wurtzite GaN (space group P63mc), Sc on Ga's site next to interstitial N, charge +1, Cs symmetry, local vibrational mode: the highest of 2, mainly a stretch of N-N by r²SCAN => kinetic energy distribution (KED) fraction for the N atom in the defect 0.52, mode kinetic energy fraction on N at 1.26 Å from the defect's N 0.48, polar angle θ of the displacement relative to c (defect N) 75 °